{"compound": "monoclinic hafnium oxide", "space_group": "P2₁/c, #14", "system": "vacancy-S pair (VO–SO), first O site 3-coordinate by Hf, mean 2.08 Å, second O site 3-coordinate by Hf, mean 2.08 Å, spin-only moments 1 μB (charge +3) and 0 μB (charge +2), charge +2 in a higher-lying local minimum", "method": "DFT-HSE06", "remark": "it has rearranged away from the named sites; one charge is never the lowest (negative U); such barriers missed their lab check, and real ones can be far lower", "classical electron-capture energy barrier from the crossing of the configuration-coordinate curves, initial charge +3 [eV]": 1.76}
{"compound": "metathesis reaction WHCl₅ + BH₃ → WH₂Cl₄ + BH₂Cl in the gas phase", "method": "ωB97X-D3(BJ)", "reaction entropy ΔSr (298 K, 1 bar) [J/(mol K)]": 14.8, "ΣZPE(products) − ΣZPE(reactants) [kJ mol⁻¹]": 3.1}
{"compound": "amorphous Ru36Al54O10", "system": "melt-quenched", "method": "r2SCAN on PBEsol geometries", "remark": "its elements have begun to separate, so it may depend on the cell's size; a learned potential made the glass", "approximate fraction of the projected DOS at the Fermi energy on Ru atoms [%]": 93, "approximate fraction of the projected DOS at the Fermi energy on Al atoms [%]": 6, "approximate fraction of the projected DOS at the Fermi energy on O atoms [%]": 1}
{"compound": "H-terminated Si₀.₅Ge₀.₅(100)-(2×1) (one H per dimer atom)", "system": "surface Si atom (bonded to Si and 2 Ge, and to Si of the adsorbate; level with the adsorbate-free surface's top heavy atom) beside the adsorbed product of the step Si-H* + SiH3(NiPr2) → Si-SiH3* + HNiPr2, surface coverage 0.82 nm⁻²", "method": "r2SCAN+rVV10", "remark": "one random arrangement of the alloy; the product may have lower forms", "d_Si-Si [Å]": 2.36, "shortest Si–Ge bond length [Å]": 2.40, "maximum bond distance r_max(Si–Ge) [Å]": 2.45, "d(Si–Si) to the adsorbate [Å]": 2.33}
{"compound": "amorphous Ga2O3", "system": "reaction Ga-O + H2 → Ga-H + H-O of one molecule with one Ga-O bond, mean over 3 typical bonds", "method": "r2SCAN+rVV10", "remark": "barely checked against measurements; a learned potential made the glass; probably about 0.2 eV too low, to judge by coupled cluster on molecules; the search is unsure in glasses with a metal; reducing the cations instead may be far more favourable; at some sites the attacked bond doesn't fully break; at some sites a higher saddle may lie on the way", "barrier height ΔE‡ relative to the infinitely separated molecule and glass [eV]": 2.16}
{"compound": "amorphous multicomponent oxide with In, Ga and Zn cations in a mole ratio of 3:1:1", "system": "O atom (bonded to 2 In, 1 Ga and 1 Zn; to 2 In and 1 Zn without the defect; 1.64 Å from the defect) at an O vacancy with one H 3.9 Å away (charge -1; as H on metal; the missing O was bonded to 2 In and 1 Zn; the metals nearest to the vacant site are Ga at 1.1 Å, Zn at 1.8 Å, Zn at 2.0 Å, In at 3.3 Å and Zn at 3.4 Å)", "method": "HSE06 on r2SCAN geometries", "remark": "such values missed their lab check; a learned potential made the glass; it may ionize in a larger cell; metals trap two of the electrons, and in HSE06 such forms are almost never as stable as charge +1", "¹⁷O quadrupole coupling C_Q (eQV_zz/h) [MHz]": -2.75}
{"compound": "zinc in place of an copper atom in amorphous Cu₅₀Zr₅₀", "system": "average over sites", "method": "DFT-r2SCAN", "remark": "not checked against measurements; a learned potential made the glass; only 1 site gave a value; sites were chosen for an easy hop of the host's atom", "solute–vacancy binding energy for an adjacent Cu vacancy (positive = attraction) [eV]": -0.02}
{"compound": "amorphous GaZnO_x (Ga/Zn = 1/1)", "system": "O atom (of a hydroxyl; neighbours Zn at 1.99 Å (which has 4 O), Zn at 2.03 Å (4 O), Zn at 2.10 Å (4 O); H at 1.007 Å; 1.01 Å from the defect) at interstitial H (charge -1; as a hydroxyl; nearest metals Zn at 2.4 Å, Zn at 2.4 Å, Zn at 2.5 Å, Zn at 2.6 Å and Ga at 2.7 Å)", "method": "HSE06 ΔSCF on r2SCAN geometries", "remark": "a learned potential made the glass; metals trap two of the electrons; includes a lasting rearrangement of the glass; without the cell's charged background, about 0.2 eV higher per unit of positive charge", "ΔEB(O 1s) with respect to the pristine-film O average [eV]": 0.85}
{"compound": "the gas-phase protolysis TaBr3Cl2 + HCl → TaBr2Cl3 + HBr", "method": "r2SCAN-D4//ωB97X-D3(BJ)", "remark": "the same calculation in ωB97M-V missed its lab check on transition metals' reaction enthalpies", "ΔrH(298 K) [kJ mol⁻¹]": -3.2}
{"compound": "Al(CH₃)₃ on the Al/Co-terminated (110) surface of CoAl at an initial CO coverage of 6.6 nm⁻²", "system": "slab cell with a surface area of 0.91 nm²", "method": "RPBE//rev-vdW-DF2", "remark": "the same calculation in rev-vdW-DF2 missed its lab check on clean surfaces; an adsorbed state may be short-lived", "energy of adsorption (negative = exothermic) [eV]": 0.56}
{"compound": "alpha-alumina", "space_group": "R-3c, #167", "system": "Zr-Cl pair (ZrAl–ClO), charge 0, spin 1, about C1 symmetry, nucleus: O with 3 Al at 1.82 to 1.95 Å and 1 Zr at 2.31 Å, 2.31 Å from the atom with the most spin", "method": "DD-PBE0 on HSE06 geometries", "remark": "the ground state is unsure; the sign means little, as η is near 1", "electric quadrupole interaction constant eQV_zz/h of O-17 [MHz]": 2.78}
{"compound": "decomposition of SiCl₂* to SiCl* + Cl* over silicon-terminated Mo₃Si(110) with preadsorbed fluorine (14.8 atoms/nm²)", "system": "slab cell with a surface area of 1.35 nm²", "method": "rev-vdW-DF2", "remark": "this method missed its lab check on clean surfaces' barriers; the surface itself rearranges; the layer rearranges into a higher form than its reference, and a lower one may exist; the layer has a lower arrangement that the search missed; the barrier may be too high, as the path starts above the reactants' lowest state; counts from the reactant's rearranged layer; the top may be too high, as its layer is in a higher form than the reactant's; may include a further rebuilding of the surface; only an estimate, as no saddle converged", "activation barrier for the back reaction starting from separately adsorbed products [eV]": 1.08}
{"compound": "the reaction Al(Cp)* → Al* + (Cp)* on Al/Cu-terminated η2-CuAl(001) (axes b < c < a)", "method": "optB88-vdW//rev-vdW-DF2", "remark": "this method puts whole depositions too far uphill", "ΔE of reaction with adsorbates at infinite separation [eV]": -0.54}
{"compound": "Ru(Me-amd)2(CO)2 adsorbed on Ru(0001) precovered with 15.7 Zn per nm²", "system": "1.59 nm² cell, Me-amd: N,N'-dimethylacetamidinate", "method": "RPBE//rev-vdW-DF2", "remark": "the same calculation in rev-vdW-DF2 missed its lab check on clean surfaces", "energy of adsorption (negative = exothermic) [eV]": 0.36}
{"compound": "molybdenum substituting for aluminum at the Σ9 (221)[1-10] symmetric tilt grain boundary in CsCl-type NiAl", "system": "one segregated atom for every 0.74 nm² of boundary", "method": "DFT-PBEsol", "remark": "not checked against measurements", "energy of the solute at its most stable segregation site minus that on a substitutional site in bulk NiAl [eV]": -0.82}
{"compound": "aluminum nitride", "system": "P substitutional on Al (PAl), spin magnetic moments of 1 and 0 μB in charge states +1 and 0, respectively, metastable in charge state 0", "method": "HISS", "remark": "one charge is never the lowest (negative U); such values missed their lab check", "E_rel (q = +1, from the q = 0 geometry) [eV]": 2.15, "E_rel (q = 0, from the q = +1 geometry) [eV]": 2.53}